DFT results

According to LAK on r2SCAN geometries, a Ga atom (bonded to 5 O; 3.96 Å from the defect) at an O vacancy (charge +2; the missing O was bonded to 2 In, 1 Ga and 1 Zn; nearest metals Zn at 2.5 Å, In at 2.5 Å, Ga at 2.7 Å, In at 2.8 Å and Zn at 3.1 Å) in amorphous InGaZnO4 (remark: such values missed their lab check; a learned potential made the glass) has a quadrupole coupling C_Q of ⁷¹Ga of -5.3 MHz.